Simulation summary

Within HSE06, Ca$_{2}$Mg$_{4}$S$_{3}$Se$_{3}$ (space group P2/m, No. 10) (periodic 1/1 multilayer) is found to have a mean distance from S to its 6 nearest neighbours of 2.749 Å and a mean distance from Se to its 6 nearest neighbours of 2.750 Å.